We ran DD-RSH-CAM on Cu2HPS4 (space group P1, no. 1) and found that its calculated band gap E_g is 2.71 eV.
We ran AM05 on Zr3Ge4 (space group Cmcm) and found that its calculated band gap E_g is 0.00 eV.